DFT results

PdLi2O3 (C2/m, monoclinic) by r2SCAN → mean distance from the Li site to its 6 nearest neighbours 2.117 Å
alpha-O, P = 1.5 GPa by r2SCAN+D3(BJ)+SOC → largest spin moment on one atom 0.831 μB, largest orbital moment on one atom, in size 0.001 μB